At the PBEsol+D3(BJ) level, a neutral As vacancy (site 1 of 2) in Ga6NP3As2 in Pm (24-atom cell) (remark: doubtful) shows a total magnetic moment per cell of 0.102 μB and a maximum local spin moment of 0.009 μB.